Computed values

We ran DD-RSH-CAM on B on Si's site in FeSi-type RuSi [P213] and found that its nearest-neighbour distance d$_{NN}$ of B (neighbour: Ru), charge -1 is 2.24 Å and its displacement of B from the lattice site in charge state -1 is 0.15 Å.